{"formula": "wurtzite AlN", "sg": "P63mc", "case": "P on N's site, charge +1, 1 unpaired electron", "xc": "GGA-PBEsol", "remark": "sensitive to a small gap between the defect's levels", "minimum principal value of the onsite force-constant tensor Φii of the phosphorus atom [eV/Å²]": 12.4, "middle eigenvalue of the on-site force-constant matrix of P [eV/Å²]": 16.2, "largest eigenvalue of the on-site force-constant matrix of P [eV/Å²]": 17.0}
{"formula": "zinc-blende GeSi", "sg": "F-43m", "case": "interstitial P, ordered model, charge +1", "xc": "r²SCAN", "remark": "rough, as an atom is too loosely held to be harmonic", "minimum principal value of the onsite force-constant tensor Φii of the phosphorus atom [eV/Å²]": 5.2, "middle eigenvalue of the on-site force-constant matrix of P [eV/Å²]": 7.3, "largest eigenvalue of the on-site force-constant matrix of P [eV/Å²]": 7.3}
{"formula": "wurtzite BeO", "sg": "P63mc", "case": "P on Be's site, charge +3", "xc": "HSE06", "remark": "from a small supercell, whose images affect the defect strongly; the force constants are rough", "minimum principal value of the onsite force-constant tensor Φii of the phosphorus atom [eV/Å²]": 61.5, "middle eigenvalue of the on-site force-constant matrix of P [eV/Å²]": 66.4, "largest eigenvalue of the on-site force-constant matrix of P [eV/Å²]": 66.4}
{"formula": "monoclinic HfO2", "sg": "P21/c, monoclinic", "case": "P atom occupying a Hf lattice site (P_Hf), q = -1, P displaced from the lattice site after relaxation", "xc": "r²SCAN", "minimum principal value of the onsite force-constant tensor Φii of the phosphorus atom [eV/Å²]": 22.4, "middle eigenvalue of the on-site force-constant matrix of P [eV/Å²]": 28.0, "largest eigenvalue of the on-site force-constant matrix of P [eV/Å²]": 31.0}
{"formula": "GaSb", "case": "P atom occupying a Ga lattice site (P_Ga), neutral charge state", "xc": "HSE06", "remark": "rough, as its electronic state depends on the k-points; the force constants are rough", "minimum principal value of the onsite force-constant tensor Φii of the phosphorus atom [eV/Å²]": 6.5, "middle eigenvalue of the on-site force-constant matrix of P [eV/Å²]": 6.5, "largest eigenvalue of the on-site force-constant matrix of P [eV/Å²]": 7.7}